First-principles data

According to r2SCAN meta-GGA, the (311) surface of PdAl2 (Fm-3m) (5.3 Å film) has a mean distance to the nearest neighbour of 2.476 Å, a distance between the film's outermost nuclei of 4.153 Å and a shortest distance between two atoms of 2.442 Å.
According to DFT (PBE), the C4 Hf2 Mo1 Zr1(010) surface (C2/m) (6.5 Å slab) has a mean distance to the nearest neighbour of 2.113 Å, a distance between the film's outermost nuclei of 4.846 Å and a shortest distance between two atoms of 2.027 Å.
According to DFT (PBE), the Pb3 S2 Se3 Sn2(11-20) surface (R-3m) (4.3 Å slab) has a mean distance to the nearest neighbour of 2.740 Å, a distance between the film's outermost nuclei of 2.160 Å and a shortest distance between two atoms of 2.627 Å.
At the DFT (PBEsol) level, the Si4 Ta1 Ti1(110) surface (C2/m) (10.2 Å slab) shows a mean distance to the nearest neighbour of 2.478 Å, a distance between the film's outermost nuclei of 9.133 Å and a shortest distance between two atoms of 2.377 Å.